DFT-PBE predicts that the (100) surface of ordered CdS0.6Te0.4 (space group I-4m2) (6.6 Å film) has a computed band gap of 1.06 eV. When CdS0.6Te0.4 (alloy) is measured, the optical gap is 1.54 eV (film, direct allowed transition, Tauc plot).

rev-vdW-DF2 predicts that ordered TlSe0.25S0.75 (space group Fmm2) (remark: doubtful: the gap is so narrow that the bands may be crossed or inverted) has a computed band gap of 0.13 eV.

PBE+D3 gives InGa3Se4 (space group P3m1) a computed widest band gap in the vicinity of the Fermi level of 0.598 eV and a computed energy of the lowest unoccupied state relative to the highest occupied state of 0.598 eV.

DFT-PBEsol predicts that the (110) surface of Heusler Ru2AlTi (6.4 Å film) has an E_surf of 2.61 J m-2.

DFT-PBEsol predicts that hexagonal SnNi3 (remark: doubtful) has a mean density of states in a window of roughly ±0.2 eV centred on EF of 0.645 states/eV per atom.

DFT (LDA) predicts that HfSeS (space group C2/m) (remark: doubtful: it includes the strain energy of another functional's geometry) has a formation energy from the elements of -1.51 eV atom⁻¹.

PBEsol+D3 predicts that the (100) surface of cassiterite (stannic oxide) (11.9 Å film) (remark: doubtful: it includes the strain energy of another functional's geometry) has an E_surf of 1.58 J m-2.

DFT-PBE predicts that a neutral vacant Al site (Va_Al) in Al2Ti4CN (space group P-3m1) (32-atom cell, from the pure elements) has a formation energy E_f of 3.04 eV.

r2SCAN+D3(BJ) predicts that a sheet of InGaSe2 (space group Cm) (4 layers) has a cleaving energy of 0.37 J m-2.

DFT-PBEsol predicts that a Nb atom occupying a Ti lattice site (Nb_Ti) in cubic strontium titanium oxide (1 in 7) has an a of 3.915 Å, a mean dopant–neighbour distance over the 6 closest atoms of 1.970 Å and an atomic volume change ΔΩ/Ω0 of 1.468 %.

DFT-PBEsol predicts that NbSiC2 (space group P63mc) has a formation energy from the elements of 0.12 eV atom⁻¹.

DFT (LDA) predicts that a Ta atom occupying a Sc lattice site (Ta_Sc) in C15 Ni2Sc (1 in 8) has a mean density of states in a window of roughly ±0.4 eV centred on EF of 0.869 states/eV per atom.